[r2SCAN molecular dynamics] initially clean Al(111) surface with Cl at a coverage of 7.3 × 10¹⁴ cm⁻², recoil ejection of Cl from the surface, 6.661 eV primary knock-on atom Cl in the topmost position, 1 Cl–Al bond to the slab, directed along the normal toward vacuum, 0.83 nm² cell, 0 K, one simulation: instantaneous Ek of Cl in the surface-normal direction at 9.02 fs = 5.54 eV, instantaneous Ek of Cl in the surface-normal direction at 19.54 fs = 3.98 eV, instantaneous Ek of Cl in the surface-normal direction at 32.09 fs = 2.72 eV, instantaneous Ek of Cl in the surface-normal direction at 44.57 fs = 1.99 eV, instantaneous Ek of Cl in the surface-normal direction at 62.09 fs = 1.48 eV, instantaneous Ek of Cl in the surface-normal direction at 78.56 fs = 1.23 eV